Sr₂CuO₂I₂, 2D form, strained +0.5% along both in-plane axes
functional: PET-OMAD-S (machine-learned potential)
strain-induced change in total energy: 0.470 meV atom⁻¹
avg. in-plane σ_2D (tension > 0): 0.658 N/m

HfZrNi2Si4 (Pm), -3% biaxial strain in the (001) plane
functional: LDA
remark: doubtful
strain-induced change in total energy: 22.19 meV atom⁻¹

orthorhombic ordered Mg₀.₅Zn₀.₅O (Pmn2₁, no. 31), -0.8% equibiaxial strain in (001)
functional: PET-OMat-S (machine-learned potential)
strain-induced change in total energy: 0.979 meV atom⁻¹
half-trace of the in-plane stress tensor (compression negative): -1.578 GPa

tetragonal ordered Ba₀.₅Sr₀.₅HfO₃ (P4/mmm, no. 123), [001] axis strained uniaxially by -0.5%
functional: SCAN
strain-induced change in total energy: 0.422 meV atom⁻¹
longitudinal stress in uniaxial tension (+) or compression (−): -1.704 GPa